With r2SCAN, we obtain for Y2Fe2GaGe2Si in #1 a density of 6.22 g/cm³, an energy above competing phases of 29 meV/atom, a cohesive energy of 4.69 eV/atom and a states at Fermi level of 0.34 per eV per atom.
Calculations on SrLa3Mn3AlSi4B12 in #1 with r2SCAN yield a density of 4.74 g/cm³, an energy above competing phases of 32 meV/atom, a cohesive energy of 5.55 eV/atom and a states at Fermi level of 0.28 per eV per atom.
With r2SCAN, we obtain for CuBS2 in Pna21 a density of 4.07 g/cm³, an energy above competing phases of -12 meV/atom and a cohesive energy of 4.44 eV/atom.
Calculations on La2Th3 in #139 with r2SCAN+rVV10 yield a density of 9.83 g/cm³, an energy above competing phases of 8 meV/atom, a cohesive energy of 5.50 eV/atom and a states at Fermi level of 1.24 per eV per atom.
Calculations on YGa3Ge in #12 with r2SCAN yield a density of 6.26 g/cm³, an energy above competing phases of 64 meV/atom, a cohesive energy of 3.71 eV/atom and a states at Fermi level of 0.28 per eV per atom.
With r2SCAN+rVV10, we obtain for Zn3SnSe5 in #156 a density of 5.50 g/cm³, an energy above competing phases of 25 meV/atom and a cohesive energy of 3.12 eV/atom.
Calculations on KMgAlIrO6 in #149 with r2SCAN+rVV10 yield a density of 4.45 g/cm³, an energy above competing phases of 112 meV/atom and a cohesive energy of 5.11 eV/atom.
With r2SCAN, we obtain for CaY5Co6C6 in #115 a density of 5.44 g/cm³, a cohesive energy of 5.67 eV/atom and a states at Fermi level of 0.473 per eV per atom.
Calculations on γ-indium monoselenide with r2SCAN+rVV10 yield a density of 5.47 g/cm³, an energy above competing phases of -42 meV/atom and a cohesive energy of 3.33 eV/atom. As measured, it has a density of 5.53 g/cm³ (rhombohedral).
Calculations on Na2CrTcO6 in #14 with r2SCAN+U yield a density of 4.61 g/cm³ and an energy above competing phases of 109 meV/atom.
With r2SCAN, we obtain for Mg3IrO5 in #11 (NM calculation) a density of 6.43 g/cm³, a cohesive energy of 5.18 eV/atom and a states at Fermi level of 0.142 per eV per atom.
With r2SCAN, we obtain for HfN (hafnium nitride) in #194 a density of 13.76 g/cm³, an energy above competing phases of 34 meV/atom, a cohesive energy of 7.46 eV/atom and a states at Fermi level of 0.23 per eV per atom. Experiment gives HfN (NaCl type, Fm-3m) a cohesive energy of 8.03 eV per atom. Experiment gives HfN (fcc, Fm-3m) a density of 13.84 g/cm³ (theoretical density).
Calculations on FeSc2AlO6 in P31m with r2SCAN+U yield a density of 4.17 g/cm³ and an energy above competing phases of 23 meV/atom.
Calculations on L10 TiGa with r2SCAN yield a density of 6.33 g/cm³, a cohesive energy of 4.29 eV/atom and a states at Fermi level of 0.611 per eV per atom.
Calculations on BaMn3S4 in #152 with r2SCAN yield a density of 3.70 g/cm³, an energy above competing phases of 23 meV/atom and a cohesive energy of 4.39 eV/atom.
With r2SCAN, we obtain for BaBiSnF7 in #2 a density of 6.19 g/cm³, an energy above competing phases of 4 meV/atom and a cohesive energy of 4.42 eV/atom.